Q: What does HSE06 give for SnCaS2 (P4/nmm, no. 129)?
A: The calculated band gap is 0.8 eV.

Q: What does r2SCAN+rVV10 give for KCuSe (R-3c)?
A: The calculated band gap is 2.0 eV.

Q: What does an optimally tuned hybrid with spin-orbit coupling give for cadmium disulfate (CdS2O7) (P2_1/c, no. 14)?
A: The calculated band gap is 8.5 eV.

Q: What does HSE06 give for Fe4NaS4 (P1, no. 1)?
A: The calculated band gap is 0.9 eV.

Q: What does HSE06 give for spinel-type beryllium phosphorus nitride?
A: The calculated band gap is 5.0 eV.

Q: What does r2SCAN+rVV10 give for NbFeSe2 (P3m1, no. 156)?
A: The calculated band gap is 0.3 eV.

Task: estimate the DD-RSH-CAM result for MgLiH3 (R3c, no. 161).
Answer: calculated band gap 6.4 eV

Task: estimate the r²SCAN result for Cd9Ba2Li8 (R-3m, no. 166) (no spin).
Answer: calculated band gap 0.0 eV

Q: What does GGA-PBE give for CuNa2P (Cmcm, no. 63)?
A: The calculated band gap is 0.6 eV.

Q: What does r²SCAN give for niobium monohydride (NbH) (Cccm, no. 66)?
A: The calculated band gap is 0.0 eV.

Task: estimate the r²SCAN result for Mn4Si (C2/m, no. 12).
Answer: calculated band gap 0.0 eV

Q: What does r²SCAN give for LiBaBe3F9 (R3)?
A: The calculated band gap is 8.0 eV.